Calculated properties

Ce3Th4O14 (C2/m, no. 12) by r2SCAN meta-GGA -> rigidity modulus 85 GPa, Young's modulus 222 GPa
Pd5CuAs (P4/mmm) by r2SCAN meta-GGA -> rigidity modulus 54 GPa, Young's modulus 146 GPa
Ce4Rh12Si (Im-3m, no. 229) by r2SCAN meta-GGA -> rigidity modulus 36 GPa, Young's modulus 103 GPa
Ti63Ga (Fmm2, no. 42) by r2SCAN meta-GGA -> rigidity modulus 52 GPa, Young's modulus 136 GPa